Task: estimate the PBEsol result for a Cl-for-N substitution (next to 3 Hf and 3 Zr) in Hf$_{3}$Zr$_{5}$N$_{8}$ [R$\bar{3}$m] (sublattice concentration 1/16).
Answer: substitution energy 4.31 eV

Task: estimate the rVV10 result for an As-for-Se substitution (next to 3 Mo) in TiMo$_{3}$Se$_{6}$Te$_{2}$ [Imm2] (sublattice concentration 1/12).
Answer: substitution energy 1.30 eV